| Crystal | Space group | Case | Theory | Remark | Energy of the lowest plasmon for the best-conducting or the mean polarisation [eV] |
|---|---|---|---|---|---|
| Th₂Pd₂In intermetallic | P4/mbm | - | r2SCAN, for the best-conducting or the mean polarisation | - | 12.96 |
| Zr₂Al₄C₅ (zirconium aluminum carbide) | R3̄m | - | r2SCAN+rVV10, for the best-conducting or the mean polarisation | - | 19.94 |
| MgAg5Zn4 | P21 | - | r2SCAN, for the best-conducting or the mean polarisation | - | 8.44 |
| CaCr₂B₆ (calcium chromium boride) | Immm | - | r2SCAN, for the best-conducting or the mean polarisation | above a zero of ε1 at 1.27 eV that is too damped to count | 20.96 |
| Hg₄NbCl₆ (mercury niobium chloride) | P3̄1m | - | r2SCAN+rVV10, for the best-conducting or the mean polarisation | - | 2.33 |
| KSrTa₂O₆ (potassium strontium tantalum oxide) | P4/mmm | - | r2SCAN, for the best-conducting or the mean polarisation | - | 1.91 |
| BaBi₂ intermetallic | Fd3̄m | - | r2SCAN, for the best-conducting or the mean polarisation | - | 10.25 |
| Cr₄AlB₄ (chromium aluminum boride) | Immm | - | r2SCAN, for the best-conducting or the mean polarisation | above a zero of ε1 at 0.51 eV that is too damped to count | 12.91 |
| CaPdIn | P-62m | - | r2SCAN, for the best-conducting or the mean polarisation | - | 10.95 |
| CaZnC3 | P6/mmm | wavelength: 532, thickness: 10 | PBEsol, for the best-conducting or the mean polarisation | - | 7.23 |
| YZrN₂ (yttrium zirconium nitride) | I4₁/amd | - | r2SCAN, for the best-conducting or the mean polarisation | - | 2.33 |
| Cu₅Te₃Se₂ | Pmmn | - | r2SCAN+rVV10, for the best-conducting or the mean polarisation | above a zero of ε1 at 1.95 eV that is too damped to count | 17.72 |
| PdPtIn₄ intermetallic | P4/mmm | - | r2SCAN, for the best-conducting or the mean polarisation | - | 12.64 |
| PbZn2S2 | P3m1 | wavelength: 555, thickness: 200 | PBEsol, for the best-conducting or the mean polarisation | above a zero of ε1 at 0.48 eV that is too damped to count | 1.72 |
| ScSe₂S | Cmcm | - | r2SCAN, for the best-conducting or the mean polarisation | - | 19.67 |
| BaZnSn₃ intermetallic | I4mm | - | r2SCAN, for the best-conducting or the mean polarisation | - | 11.36 |
| KNaCu5P3 | R3m | - | r2SCAN+rVV10, for the best-conducting or the mean polarisation | - | 1.69 |
| ScTiC2 | R-3m | wavelength: 633, thickness: 10 | PBEsol, for the best-conducting or the mean polarisation | above a zero of ε1 at 3.25 eV that is too damped to count | 11.60 |
| SnSbTe | P3̄m1 | wavelength: 300, thickness: 10 | PBEsol, for the best-conducting or the mean polarisation | - | 15.00 |
| CsBaSn4 | F-43m | - | r2SCAN, for the best-conducting or the mean polarisation | - | 10.69 |
| ScNiSi₃ (scandium nickel silicide) | Cmmm | - | r2SCAN, for the best-conducting or the mean polarisation | - | 18.28 |
| testibiopalladite (PdSbTe) | - | - | r2SCAN, for the best-conducting or the mean polarisation | - | 17.45 |
| MgPdCd | Pnma | - | r2SCAN, for the best-conducting or the mean polarisation | - | 8.73 |
| RbRh2P2 | I4/mmm | wavelength: 633, thickness: 10 | r2SCAN+rVV10, for the best-conducting or the mean polarisation | - | 13.95 |